With rev-vdW-DF2, we obtain for monoclinic La4In4SeS [C2/m, no. 12] a density of electronic states g(E) within roughly 0.2 eV on either side of the Fermi level of 0.334 states/eV per atom.
Calculations on hexagonal YTiB4 [P6/mmm, no. 191] (in the YZrB4 lattice) with r2SCAN yield a density of electronic states g(E) within roughly 0.2 eV on either side of the Fermi level of 0.268 states/eV per atom, a direction-averaged Drude plasma frequency of 5.056 eV, a free-carrier plasma energy in the ab plane of 5.267 eV, a bare c-axis plasma frequency ω_p,c of 4.607 eV, a directionally averaged resistivity–mean free path product of 12.51 10⁻¹⁶ Ω m² and a ρ_0λ within the basal plane of 11.55 10⁻¹⁶ Ω m².
Calculations on AlBNP [Pmm2] (+2.4% uniaxial strain along [001]) with r2SCAN yield a density of electronic states g(E) within roughly 0.2 eV on either side of the Fermi level of 0.167 states/eV per atom, an average electron speed at the Fermi level of 8.238 10⁵ m/s, a direction-averaged Drude plasma frequency of 5.567 eV, a directionally averaged resistivity–mean free path product of 14.82 10⁻¹⁶ Ω m², a strain energy of 4.020 meV atom⁻¹ and a uniaxial tensile stress (negative in compression) of 4.630 GPa.
Calculations on tetragonal CaZr2Pt2 [I4/mmm, no. 139] with r2SCAN yield a density of electronic states g(E) within roughly 0.2 eV on either side of the Fermi level of 0.464 states/eV per atom, a direction-averaged Drude plasma frequency of 3.390 eV, a free-carrier plasma energy in the ab plane of 3.029 eV, a bare c-axis plasma frequency ω_p,c of 4.016 eV, a directionally averaged resistivity–mean free path product of 20.97 10⁻¹⁶ Ω m² and a ρ_0λ within the basal plane of 27.27 10⁻¹⁶ Ω m².